Simulation summary

## orthorhombic Nb<sub>4</sub>Al (Fmmm), under uniaxial strain of -0.75% in the [001] direction
DFT (PBEsol) results
electronic density of states near the Fermi level (within about 0.2 eV): 0.984 states/eV per atom
E<sub>strain</sub>: 0.526 meV per atom
tension-positive uniaxial stress: -1.289 GPa